TbTlSe2 (R-3m) by r2SCAN+rVV10 -> Bader partial charge averaged over Tl sites 0.58 e, Bader partial charge averaged over Tb sites 1.87 e, Bader partial charge averaged over Se sites -1.22 e
FeRu2O6 (P42/mnm) by r2SCAN+U -> Bader partial charge averaged over Fe sites 1.95 e, Bader partial charge averaged over Ru sites 2.05 e, Bader partial charge averaged over O sites -1.01 e
VNbO4 (P21/c) by r2SCAN+U -> Bader partial charge averaged over Nb sites 2.89 e, Bader partial charge averaged over V sites 1.98 e, Bader partial charge averaged over O sites -1.22 e
MnZrMg14 (Amm2) by r²SCAN -> Bader partial charge averaged over Mg sites 0.49 e, Bader partial charge averaged over Zr sites -3.70 e, Bader partial charge averaged over Mn sites -3.01 e
Sn2Cu4Sc3 (P-62m) by r²SCAN -> Bader partial charge averaged over Sc sites 1.52 e, Bader partial charge averaged over Cu sites -0.51 e, Bader partial charge averaged over Sn sites -1.27 e
Mg3PtAg (Cmcm) by r²SCAN -> Bader partial charge averaged over Mg sites 1.50 e, Bader partial charge averaged over Pt sites -2.95 e, Bader partial charge averaged over Ag sites -1.54 e
Bi3Ag3GeS8 (R-3m) by r²SCAN -> Bader partial charge averaged over Ag sites 0.51 e, Bader partial charge averaged over Bi sites 1.31 e, Bader partial charge averaged over Ge sites 1.40 e, Bader partial charge averaged over S sites -0.86 e
Rh2FeZr5 (Pbam) by r²SCAN -> Bader partial charge averaged over Zr sites 1.27 e, Bader partial charge averaged over Fe sites -2.10 e, Bader partial charge averaged over Rh sites -2.12 e
Cr4FeAgSe8 (F-43m) by r²SCAN -> Bader partial charge averaged over Ag sites 0.35 e, Bader partial charge averaged over Fe sites 1.10 e, Bader partial charge averaged over Cr sites 1.26 e, Bader partial charge averaged over Se sites -0.81 e
PtRhFeW (I-4m2) by r²SCAN -> Bader partial charge averaged over W sites 0.98 e, Bader partial charge averaged over Fe sites 0.50 e, Bader partial charge averaged over Rh sites -0.50 e, Bader partial charge averaged over Pt sites -0.99 e
Sn2AgCa3 (Pnma) by r²SCAN -> Bader partial charge averaged over Ca sites 1.35 e, Bader partial charge averaged over Ag sites -0.81 e, Bader partial charge averaged over Sn sites -1.62 e
GaAlAsP (R3m) by r²SCAN -> Bader partial charge averaged over Ga sites 0.88 e, Bader partial charge averaged over Al sites 2.13 e, Bader partial charge averaged over As sites -1.78 e, Bader partial charge averaged over P sites -1.23 e
AlFeTi2 (P4/mmm) by r²SCAN -> Bader partial charge averaged over Ti sites 1.06 e, Bader partial charge averaged over Fe sites -1.30 e, Bader partial charge averaged over Al sites -0.82 e
GaSi23 (Pm-3n) by r²SCAN -> Bader partial charge averaged over Ga sites 0.40 e, Bader partial charge averaged over Si sites -0.02 e
MgZr2Ag (P4mm) by r²SCAN -> Bader partial charge averaged over Mg sites 1.20 e, Bader partial charge averaged over Ag sites -1.51 e
XeF7I (I4/m) by r2SCAN+rVV10 -> Bader partial charge averaged over Xe sites 1.27 e, Bader partial charge averaged over I sites 3.20 e, Bader partial charge averaged over F sites -0.64 e